Calculated properties

Heusler Ni₂CuSn
functional: DFT (PBE)
DOS within ~0.2 eV of E_F: 0.538 states/eV per atom
average v_F: 6.244 10⁵ m/s

lead bismuth tantalum oxide Pb₂BiTaO₆ in Amm2
functional: HSE06 hybrid DFT
calculated direct gap E_g,dir: 2.842 eV

cadmium zinc selenide CdZnSe₂ in P3m1, ε_[0001] = +1%, uniaxial
functional: DFT (PBEsol)
unit-cell parameter a: 4.111 Å
c-axis lattice parameter: 6.906 Å
calculated density: 5.515 g/cm³
nearest-neighbor distance averaged over all atoms: 2.497 Å
min. Se–1NN distance: 2.446 Å
largest Se–ligand distance in the first coordination shell: 2.634 Å

hafnium niobium nitride Hf₄NbN₅ in I4/mmm, (100) plane strained biaxially by -2.4%
functional: DFT (PBE)
strain energy E_s: 21.83 meV/atom
mean in-plane normal stress in the tension-positive convention: -13.17 GPa

MoGeSi in P4mm
functional: DFT (PBE)
remark: doubtful: it includes the strain energy of another functional's geometry
E_f: -0.28 eV/atom

iron nickel boride FeNiB₂ in Pmc2₁
functional: WC
remark: doubtful: the average over energy may be far from the value at the Fermi level itself, and can even change the other way
DOS within ~0.2 eV of E_F: 0.319 states/eV per atom

Hf2Al3C4 in P63/mmc, +1.8% shear strain between [0001] and [1-100]
functional: r2SCAN meta-GGA
DOS within ~0.4 eV of E_F: 0.094 states/eV per atom
strain energy E_s: 2.120 meV/atom
τ_shear: 3.240 GPa

CuMnO2 in P4/mmm, at 6 GPa
functional: DFT (PBEsol)
magnetic moment per atom: 0.00 μ_B/atom